Simulation summary

r2SCAN+rVV10 predicts that Hf0.5Zr0.5O2 with the monoclinic P21/c structure, Be acceptors on 9.38% of the cation sublattice, O-site vacancies (4.69%) providing charge compensation (no applied stress, one SQS realization with cell contents Zr15Hf14Be3O61) has an effective CN of Be of 3.0, a mean Be bond length of 1.553 Å, an effective CN of Hf of 6.4, a mean Hf bond length of 2.111 Å, an effective CN of Zr of 6.6 and a mean Zr bond length of 2.137 Å.
r2SCAN+rVV10 gives a rutile cell of 8 TiO2 formula units with 1 Ti replaced with Be and 2 H inserted interstitially (most stable configuration found, fully relaxed cell, P1 symmetry) (remark: not checked against measurements; the rutile cell is partly reconstructed) an effective coordination number (ECN) of beryllium of 3.8, a greatest distance of any Be atom from its ideal site of 1.59 Å, a greatest distance of any O atom from its ideal site of 0.30 Å, a mean hydrogen–ligand distance of 0.977 Å, a minimum bond length around H of 0.975 Å and an effective coordination number (ECN) of hydrogen of 1.
r2SCAN+rVV10 gives MgO:Be (rock salt, 6 Be_Mg in 16 f.u.) (single stress-free SQS cell, P1) (remark: not checked against measurements; the rock-salt cell is probably only metastable; the rock-salt cell is far from its ideal form) an effective coordination number (ECN) of beryllium of 3.3, a greatest distance of any Be atom from its ideal site of 1.16 Å and a greatest distance of any O atom from its ideal site of 0.59 Å.
r2SCAN+rVV10 gives MgO:Be (rock salt, 1 Be_Mg in 16 f.u.) (R3m phase, (111) film, biaxial strain of 0%) (remark: not checked against measurements) an effective coordination number (ECN) of beryllium of 3, a greatest distance of any Be atom from its ideal site of 0.58 Å and a greatest distance of any O atom from its ideal site of 0.15 Å.
r2SCAN+rVV10 predicts that monoclinic (P21/c) ZrO2 with Be on 3.12% of the cation sites and compensating vacancies on 1.56% of the O sites (clamped to the polar phase's (001) plane at 0% biaxial strain, in its own lowest orientation, one quasi-random Zr31BeO63 cell) has an effective CN of Be of 3.0, a mean Be bond length of 1.570 Å, an effective CN of Zr of 6.6, a mean Zr bond length of 2.139 Å, an effective CN of O of 3.3 and a mean O bond length of 2.111 Å.
r2SCAN+rVV10 predicts that polar orthorhombic (Pca21) HfO2 with Be on 3.12% of the cation sites and compensating vacancies on 1.56% of the O sites (stress-free, one quasi-random Hf31BeO63 cell) has an effective CN of Be of 3.0, a mean Be bond length of 1.565 Å, an effective CN of Hf of 6.7, a mean Hf bond length of 2.126 Å, an effective CN of O of 3.3 and a mean O bond length of 2.100 Å.
r2SCAN+rVV10 gives Be:Hf0.5Zr0.5O2 in the non-polar Pbcn phase, with Be on 3.12% of cation sites and compensating V_O on 1.56% of O sites (no applied stress, one SQS realization with cell contents Zr16Hf15BeO63) an effective CN of Be of 3.0, a mean Be bond length of 1.564 Å, an effective CN of Hf of 5.7, a mean Hf bond length of 2.077 Å, an effective CN of Zr of 5.7 and a mean Zr bond length of 2.092 Å.
r2SCAN+rVV10 gives monoclinic (P21/c) HfO2 with Be on 3.12% of the cation sites and compensating vacancies on 1.56% of the O sites (clamped to the polar phase's (001) plane at +2% biaxial strain, in its own lowest orientation, one quasi-random Hf31BeO63 cell) an effective CN of Be of 3.0, a mean Be bond length of 1.574 Å, an effective CN of Hf of 6.6, a mean Hf bond length of 2.122 Å, an effective CN of O of 3.3 and a mean O bond length of 2.096 Å.
r2SCAN+rVV10 predicts that a NaCl-type MgO–BeO superlattice with (111) orientation (alternating 4 and 2 cation planes, zero stress, space group P1) (remark: not checked against measurements; the rock-salt cell is partly reconstructed; functionals give different space groups) has an effective coordination number (ECN) of beryllium of 3.6, a greatest distance of any Be atom from its ideal site of 1.18 Å and a greatest distance of any O atom from its ideal site of 0.89 Å.
r2SCAN+rVV10 predicts that Hf0.5Zr0.5O2 with the monoclinic P21/c structure, Be acceptors on 3.12% of the cation sublattice, O-site vacancies (1.56%) providing charge compensation (epitaxially strained to the (001) plane of the polar phase at +2% biaxial strain, in its own lowest-energy orientation, single Zr16Hf15BeO63 SQS) has an effective CN of Be of 3.0, a mean Be bond length of 1.572 Å, an effective CN of Hf of 6.6, a mean Hf bond length of 2.121 Å, an effective CN of Zr of 6.6 and a mean Zr bond length of 2.135 Å.
r2SCAN+rVV10 predicts that Zn-doped wurtzite BeO with Zn on 41.7% of cation sites (no applied stress, one SQS realization with cell contents Be28Zn20O48) has an effective CN of Be of 3.9, a mean Be bond length of 1.674 Å, an effective CN of Zn of 4.0, a mean Zn bond length of 1.935 Å, an effective CN of O of 3.3 and a mean O bond length of 1.730 Å.
r2SCAN+rVV10 predicts that a (110) superlattice of rock-salt MgO and BeO (2 and 2 cation planes in turn, stress-free, space group P1) (remark: not checked against measurements; the rock-salt cell is probably only metastable) has an effective coordination number (ECN) of beryllium of 3, a greatest distance of any Be atom from its ideal site of 1.12 Å and a greatest distance of any O atom from its ideal site of 0.37 Å.